Computed values

When trigonal K₃SrMg₂Cl₉ [P-3m1, no. 164] is calculated with r2SCAN+rVV10 shifted to the HSE06 gap, the refractive index at 589 nm (E ⊥ c) is 1.64 and the c-axis refractive index at 589 nm is 1.65.
We ran r2SCAN meta-GGA on monoclinic Ru₂Ir [Cm, no. 8] and found that its electron occupation of the 4d subshell per ruthenium atom is 7.1, its DOS-weighted average of E − E_F over occupied Ru 4d states is -3.41 eV, its electron occupation of the 5d subshell per iridium atom is 7.8 and its DOS-weighted average of E − E_F over occupied Ir 5d states is -4.15 eV.
We ran r2SCAN meta-GGA on cubic NbNiCuZn [F-43m, no. 216] and found that its N(E_F) is 0.35 per eV per atom.
We ran r2SCAN+rVV10 on orthorhombic Ba₃Pd₂P₂ [Immm, no. 71] and found that its mean atoms-in-molecules (AIM) basin volume for Ba is 27.9 Å^3, its mean atoms-in-molecules (AIM) basin volume for Pd is 24.2 Å^3 and its mean atoms-in-molecules (AIM) basin volume for P is 29.6 Å^3.